{"formula": "monoclinic PdP2 (palladium diphosphide)", "sg": "C2/c, #15", "case": "uniaxial strain ∥ [001]: -2.4%, transverse dimensions constant", "xc": "evGW0@r²SCAN", "calculated band gap [eV]": 0.6, "experiment": "unstrained PdP2 (C2/c): band gap = 0.65 eV"}
{"formula": "Al4PAsSb2", "sg": "Amm2", "case": "on the lattice of Ga4PAsSb2", "xc": "mBJ", "calculated band gap [eV]": 1.3}
{"formula": "orthorhombic Ag2AlGeSr", "sg": "Imm2, #44", "xc": "DFT-PBEsol", "calculated band gap [eV]": 0.0}
{"formula": "monoclinic ClCs5F4", "sg": "C2/m, #12", "xc": "HISS+SOC", "calculated band gap [eV]": 7.2}
{"formula": "YInSc2Al2N6", "sg": "Cm", "xc": "RS-DDH", "calculated band gap [eV]": 2.1}
{"formula": "tetragonal BGe2Ru2Sr", "sg": "P4/mmm, #123", "xc": "vdW-DF-C09", "calculated band gap [eV]": 0.0}
{"formula": "rhombohedral CoCrO3", "sg": "R-3, #148", "xc": "rVV10+U", "calculated band gap [eV]": 0.0}
{"formula": "tetragonal InPtZn2", "sg": "I-4m2, #119", "case": "in the PtAu2In lattice", "xc": "HSEsol+SOC", "calculated band gap [eV]": 0.0}
{"formula": "rock-salt strontium oxide", "sg": "Fm-3m, #225", "case": "uniaxial strain ∥ [111]: -2.4%, transverse dimensions constant", "xc": "DFT-HSE06", "calculated band gap [eV]": 4.8, "experiment": "unstrained SrO (NaCl type, Fm-3m): band gap = 6.0 eV (approximate)"}
{"formula": "TaAlIr3", "sg": "Cmcm", "xc": "r²SCAN+SOC", "calculated band gap [eV]": 0.0}
{"formula": "tetragonal AgGa4InS4Se4", "sg": "P-42m, #111", "case": "+2.25% shear deformation between [110] and [001]", "xc": "DFT-HSE06", "calculated band gap [eV]": 1.3}
{"formula": "rhombohedral AlIn3Sb4", "sg": "R3m, #160", "xc": "DD-r²SCANH", "calculated band gap [eV]": 0.7}
{"formula": "monoclinic BiS6Sb3", "sg": "Cm, #8", "case": "external pressure of 1 GPa", "xc": "MVS", "calculated band gap [eV]": 0.9}
{"formula": "cubic GeW", "sg": "P213, #198", "case": "[111] axis strained uniaxially by -4.5%", "xc": "LDA+SOC", "calculated band gap [eV]": 0.0}
{"formula": "orthorhombic BN (boron nitride)", "sg": "Fmm2, #42", "xc": "non-SCC DFTB+LJ (tight binding)", "calculated band gap [eV]": 3.7, "experiment": "BN (hexagonal, P63/mmc): band gap = 6.4 eV (approximate)"}
{"formula": "hexagonal N2WZn", "sg": "P63/mmc, #194", "xc": "DFT-PBEsol", "calculated band gap [eV]": 0.2}